First-principles data

Zr2O2SeS (space group P4/nmm, #129)
functional: r2SCAN+rVV10
atomic volume: 14 A^3/atom

Y2CdGa3Ge (space group P-3m1, #164)
functional: DFT (r2SCAN)
atomic volume: 22 A^3/atom

Zr3Os2Hg2 (space group R3, #146)
functional: DFT (r2SCAN)
atomic volume: 19 A^3/atom

ZnGaBr3 (space group P21/c, #14)
functional: DFT (r2SCAN)
atomic volume: 33 A^3/atom